First-principles data

crystal; space group; case; method; remark; result
amorphous SiO2 with 4.1 OH per nm²; -; band of the C-H stretch of CH3 bonded to C (one mode per cell) at the reacting site before the step (O)2Hf(NEtMe)2* + H2O → (O)2Hf(NEtMe)(OH)* + HNEtMe (earlier: Hf(NEtMe)4 binds at O-H and loses NEtMe as HNEtMe, then the grafted group loses NEtMe as HNEtMe to another O-H), 1.5 nm² cell; rev-vdW-DF2; "such values missed their lab check in r2SCAN+rVV10; one small patch, and a learned potential made the glass"; ω_harm 2994 cm⁻¹
COOH on Ir(100); -; -; rev-vdW-DF2; -; "net Bader charge of the adsorbate -0.24 e; work function change upon adsorption at one adsorbate per 1.19 nm² -0.07 eV; largest harmonic frequency of the adsorbed species 3558 cm⁻¹"
amorphous In-Ga-Zn oxide (In:Ga:Zn = 10:1:1); -; "In atom (with a share of the trapped electrons; neighbours O at 2.09, 2.16, 2.33 and 2.50 Å; nearest metal In at 2.88 Å; 5.89 Å from the defect) at interstitial H (charge -1; as a hydroxyl; nearest metals In at 2.4 Å, In at 2.7 Å, In at 2.8 Å, Ga at 2.9 Å and In at 3.4 Å)"; r²SCAN ΔSCF; "not checked against measurements; a learned potential made the glass; the structure isn't a minimum in HSE06; it may ionize in a larger cell; metals trap two of the electrons, and in HSE06 such forms are almost never as stable as charge +1; includes a lasting rearrangement of the glass; without the cell's charged background, about 0.2 eV higher per unit of positive charge"; In 3d BE shift vs. mean In BE of the defect-free film -0.47 eV
the reaction SiH3Cl* → SiH2Cl* + H* on Si-terminated TaSi2(10-12) precovered with 3.9 N(CH3)2 per nm²; -; 1.53 nm² cell; rev-vdW-DF2; "this method missed its lab check on clean surfaces' barriers; the surface itself rearranges; the layer rearranges into a higher form than its reference, and a lower one may exist; the saddle has no imaginary mode on a rigid slab"; Ea,rev (from separately adsorbed products) 0.61 eV
cubic GaAs; -; tungsten replacing gallium, μ_tot(q = +1) = 2 μB, μ_tot(q = 0) = 1 μB; DD-r²SCAN; "the spin is unsure; such barriers missed their lab check, and real ones can be far lower"; "classical barrier for electron capture at charge state +1 (configuration-coordinate diagram) 0.33 eV; ΔEb for e⁻ capture (Marcus), initial charge state +1 0.35 eV"
cluster of 6 Mg atoms on the clean β-Si3N4(0001) surface; -; lowest-energy structure found, unreacted with the surface; r²SCAN+rVV10; "this method missed its lab check; the intact adatom is only metastable; the surface is metastable, as it has a lower form; the flat form isn't level"; per-atom dissociation energy of the supported cluster into isolated adatoms -0.46 eV
freestanding SnO2 thin film with (001) surfaces and 2 cation layers derived from the orthorhombic α-PbO2-type structure (Pbcn); -; indexing cell: 4.7 × 5.7 × 5.2 Å, adsorbates: none; r²SCAN+rVV10; not checked against measurements; E_bulk(parent crystal) − E_bulk(rutile, P42/mnm) 41.3 meV per cation
splitting of surface-bound Si2Cl6 into surface-bound SiCl2SiCl3 and one chlorine adatom on the molybdenum/silicon-terminated (110) face of tetragonal MoSi2; -; -; rev-vdW-DF2; not checked against measurements; ΔEr (each adsorbed species calculated separately) -0.89 eV
bare WC(0001), ending in W; -; ordered monolayer of the carboxylic acid C19H38O2 (R-COOH → RCOO* + ½ H2, R = octadecyl), surface density 5.47 molecules per nm², 2 in each cell; optB88-vdW on rev-vdW-DF2 geometries; "not checked against measurements; noisy by about 0.05 eV"; substrate workfunction (WF) before SAM deposition 5.08 eV
polar Pca2₁ ZrO2 containing Y on 12.5% of cation sites together with compensating O-site vacancies on 3.12% of O sites; -; epitaxially strained to the (111) plane of the polar phase at +2% biaxial strain, in its own lowest-energy orientation, single Zr28Y4O62 SQS; HSE06 on r²SCAN+rVV10 geometries; "not checked against measurements; the best-oriented polar phase is strongly distorted"; computed band gap (counting any defect levels) 5.02 eV
vacuum-separated ZrO2 (001) slab containing 2 cation layers and constructed from the monoclinic structure (space group P21/c); -; bare slab, in-plane cell relaxed, areas from the unrelaxed cell; r²SCAN+rVV10; "not checked against measurements; the film left that phase as it relaxed, and what it became depends on the search"; stabilisation from relaxing the in-plane cell 484.6 meV per cation
amorphous SiO2 between Ru(0001) electrodes with 1.1 more O per nm²; -; "Ti on Si's site (2.6 Å into the amorphous SiO2 from the electrode's outer plane; nearest its centre are Ti at 0.0 Å, O at 1.8 Å and O at 1.8 Å) in a stack"; PBEsol on r²SCAN geometries; "atoms' shifts narrowly missed their lab check; one small model of the interface"; "initial-state O 1s core-electron binding energy shift (ΔCEBE) induced by the defect on one atom lying 1.8 Å from its centre, the 3rd of 3 classes at that radius from highest to lowest value -0.47 eV; initial-state contribution to the defect-induced O 1s binding-energy shift ΔEB of an individual atom 1.8 Å from the defect center (algebraically 2nd highest of 3 distinct shifts at that distance) -0.39 eV; defect-induced initial-state O 1s binding-energy shift for one atom 1.8 Å from the defect center (highest value among 3 site types at that distance) 0.42 eV; defect-induced initial-state O 1s CLS of a single atom at 1.9 Å from the centre of the defect 0.53 eV; defect-induced initial-state Ru 3d CLS of a single atom at 3.0 Å from the centre of the defect -0.06 eV; defect-induced initial-state Ru 3d CLS of a single atom at 3.1 Å from the centre of the defect -0.04 eV"
Co; Fm-3m; C-H pair (interstitial C and interstitial H), 108-site supercell, 4.98 Å apart, sharing no host neighbours, C beside 6 Co, H beside 6 Co; r2SCAN; "not checked against measurements; r2SCAN overstates cobalt's moment"; binding energy of the complex (positive if association is favoured) 0.003 eV
near-interface Si dangling bond with two Si and one Ge back-bonds in the HfO2/SiO2/Si-strained Si0.75Ge0.25(001) stack; -; 0.4 Å into the Si0.75Ge0.25 from interface 1, the upper (001) face of Si0.75Ge0.25 against SiO2, total charge 0, reaction: Si-H + H′2 → Si-H′ + HH′; HSE06; "one path at one site in one model; this method missed its lab check"; energy change of the reaction (products minus reactants) 0.35 eV
zinc blende BP; F-43m; gold replacing boron; HSE06; -; ZPL energy for hole capture by the -1 charge state 1.15 eV
polar Pca2₁ ZrO2 containing Er on 6.25% of cation sites together with compensating O-site vacancies on 1.56% of O sites; -; (001) layer under equibiaxial strain of 0%, one Zr30Er2O63 special quasi-random cell, domain-wall-free switching through Pbcm with oxygen displaced across the cation layers; r2SCAN; "the same calculation in r2SCAN+rVV10 missed its lab check; real films switch at far lower fields"; "intrinsic coercive field from the maximum slope of the switching path, forward 16.1 MV/cm; intrinsic coercive field from max. dE/dP along the path, backward switching 15.4 MV/cm"
HCO* → CO* + H* on Al/Cu-terminated θ-CuAl2(101); -; -; harmonic transition-state theory on rev-vdW-DF2; "this method missed its lab check on barriers; the surface itself rearranges"; "log10 k_fwd (s⁻¹) at 200 °C 4.6; log10 k_fwd (s⁻¹) at 300 °C 6.4; log10 k_fwd (s⁻¹) at 400 °C 7.7"
ZrB2; P6/mmm; dissolved Ag, rich limits set by the pure elements or spontaneous vacancies, ignoring other compounds; optB86b-vdW on r²SCAN geometries; "the same calculation in r2SCAN missed its lab check; may not be converged with the cell's size; this route is in doubt"; "Q (V_Zr mechanism, equilibrium, Zr-rich, from the most stable site) 11.94 eV; equilibrium Ea for Zr-vacancy-assisted diffusion from the ground-state site, B-rich 6.86 eV"
ZrC; Fm-3m; vacancy-mediated migration of rhenium, substituting for Zr, as a complex with a vacant Zr site; r2SCAN; "not checked against measurements; a lower path may be missing; activation energies built on it missed their lab check"; "migration barrier in all three dimensions 5.29 eV; highest saddle-point energy for solute jumps, relative to the most stable solute–vacancy pair 5.29 eV"
[CuI2(H2O)3]⁰(aq); -; square-pyramidal geometry, spin doublet; B3LYP-D4/C-PCM with no outer waters; -; "oxygen–hydrogen bond length for the most positive hydrogen 0.972 Å; zero-point energy (ZPE) 194.3 kJ/mol; Cu coordination number 5"
(001)-oriented monoclinic HfO2 on amorphous SiO2; -; "Si atom (bonded to 3 O at 1.68 to 1.71 Å and 1 Hf at 2.86 Å; 1.3 Å from the defect's centre; 0.6 Å into the amorphous SiO2 from the interface) at an O vacancy (charge -1; spin moment 1 μB; 0.6 Å into the amorphous SiO2 from the interface) in a stack"; HSE06 ΔSCF; "atoms' shifts narrowly missed their lab check; one small model of the interface; the mean of any spin-split line; the frozen core made Si's shifts 12% too large in test molecules"; ΔEB(Si 2p) relative to the same atom in the defect-free system -1.79 eV
HfH(cyclo[CCHCHCHCH])(NH)Cl adsorbed on Hf/N-terminated HfN(100); -; -; r²SCAN+rVV10//rev-vdW-DF2; the same calculation in rev-vdW-DF2 missed its lab check; ΔE_form, energy zero set by solid Hf and CH4, HCl, NH3 and H2 gases -0.59 eV
ordered Mg0.25Zn0.75Se; P-43m; tungsten replacing zinc, ordered alloy, chemical potentials referenced to the elemental phases; r²SCAN with HSE06 band edges; not checked against measurements; "defect formation energy E^f for a mid-gap Fermi level 4.06 eV; equilibrium charge state for a mid-gap Fermi level 2 e"
an extra Pb atom in organosilicate glass (SiCOH) with CH2 as a quarter of its bridges; -; mean over cells' lowest sites; DD-PBE0 on r²SCAN geometries; "not checked against measurements; the glass is a bond-switching model"; "trap level Et − Ev (2+/1+) 3.34 eV; trap level Et − Ev (1+/0) 4.53 eV"
HfO2; Pca2_1; nitrogen replacing oxygen, at the O site with 3 Hf neighbors (average distance 2.10 Å), spin moment 1 μB in the +2 charge state and 0 μB in the +1 charge state, with the +1 charge state in a metastable structure; HSE06; such barriers missed their lab check, and real ones can be far lower; "classical barrier for electron capture at charge state +2 (configuration-coordinate diagram) 1.88 eV; ΔEb for e⁻ capture (Marcus), initial charge state +2 1.51 eV; classical activation energy for hole capture at charge +1, from the CC diagram 0.15 eV; Marcus hole-capture barrier, q = +1 0.15 eV"
GaN(10-10), with one F on each top Ga and one H on each top N; -; recoil ejection of H from the surface, kick along the outward normal to the H atom, which has 1 H-N bond to the surface and lies 0.65 Å below the highest atom, 0.99 nm² cell at 0 K; r²SCAN molecular dynamics; not checked against measurements; "estimated kinetic energy remaining in the outward motion of H once free of the surface, given a recoil of 5.469 eV 0.13 eV; estimated kinetic energy remaining in the outward motion of H once free of the surface, given a recoil of 7.503 eV 2.25 eV"
aqueous cleavage of the Si-O bond of Si(OH)3-OPO(OH)2 (a cluster model of phosphosilicate glass) by OH⁻ with N(CH3)4⁺; -; 3 more waters included explicitly, 1 mol dm⁻³ etchant with its components already associated, proceeds associatively; PBE0-D3(BJ)/SMD//B3LYP-D4; this method missed its lab check; "Gibbs energy change ΔG for forming the prereaction complex from the separated reactants at 25 °C -105.8 kJ/mol; Gibbs free energy of the first transition state (Si-O bond formation and H transfer) relative to the separated reactants at 25 °C -55.0 kJ/mol; ΔGIM relative to the sum of the isolated reactants (adduct intermediate, T = 25 °C) -60.7 kJ/mol; Gibbs free energy of TS2 (Si–O bond cleavage) relative to the separated reactants at 25 °C -50.0 kJ/mol; relative Gibbs energy of the post-reaction complex (25 °C, separated reactants as zero) -103.8 kJ/mol"
reaction Ni(Me-amd)2* → Ni(Me-amd)* + Me-amd* on Al/Ni-terminated NiAl(110) precovered with 7.3 CH3 per nm²; -; 1.64 nm² cell, Me-amd: N,N'-dimethylacetamidinate; harmonic transition-state theory on rev-vdW-DF2; "this method missed its lab check on clean surfaces' barriers; the surface itself rearranges; a bond is so stretched that an adsorbate may be little more than its pieces; the layer rearranges into a higher form than its reference, and a lower one may exist; may be too fast, as any rise to the separated fragments isn't counted"; "log10 k_fwd (s⁻¹) at 200 °C 10.3; log10 k_fwd (s⁻¹) at 300 °C 11.1; log10 k_fwd (s⁻¹) at 400 °C 11.6"
O vacancy with added 2 H near the interface of Al2O3 on 4H-SiC(0001); -; 0.8 Å inside the amorphous Al2O3 layer from interface 1, which it forms with the Si face ((0001)) of 4H-SiC; r2SCAN; "one site in one model; this method missed its lab check"; "relaxed Si-H bond length, charge +2 1.537 Å; harmonic ν(Si-H) at charge state +2 1910 cm⁻¹; anharmonically corrected Si-H stretching frequency, q = +2 1841 cm⁻¹; harmonic Si-D stretch wavenumber at charge state +2 1375 cm⁻¹; anharmonic fundamental Si–²H stretch wavenumber, charge state +2 1338 cm⁻¹"
aqueous cleavage of the Si-F bond of Si(OSiH3)3-F (a cluster model of fluorinated SiO2) by H3PO4; -; explicit solvation by 3 further H2O, 1 mol dm⁻³ etchant, by an associative mechanism; ωB97M-V/SMD//B3LYP-D4; this method missed its lab check; ΔGIM relative to the sum of the isolated reactants (adduct intermediate, T = 25 °C) 37.5 kJ/mol
reaction Rh(acac)(cod)* → Rh(acac)* + cod* on Rh(211) precovered with 11.2 H per nm²; -; 1.78 nm² cell, acac: acetylacetonate, cod: 1,5-cyclooctadiene; harmonic transition-state theory on optB88-vdW//rev-vdW-DF2; "the same calculation in rev-vdW-DF2 missed its lab check on clean surfaces' barriers; a lower path may have been missed; only an estimate, as no saddle converged; may be too fast, as any rise to the separated fragments isn't counted"; "log10 k_fwd (s⁻¹) at 200 °C 4.3; log10 k_fwd (s⁻¹) at 300 °C 5.8; log10 k_fwd (s⁻¹) at 400 °C 6.8; log10 γ (reaction probability per gas-phase collision with the surface, no blocking by the layer, 300 °C) 0.0"
amorphous InGaZnO4; -; reaction In-O + HCl → In-Cl + H-O of one molecule with one In-O bond, at one 2.12 Å bond picked for a low transition state, with the attacked In bonded to 6 O, and the leaving O to 1 Zn and 2 In at angles of 116° and 138° to the bond, before the molecule comes; r²SCAN+rVV10; a learned potential made the glass; "Bader charge on the attacked In atom 1.94 e; Bader charge q(O) of the leaving atom -1.27 e"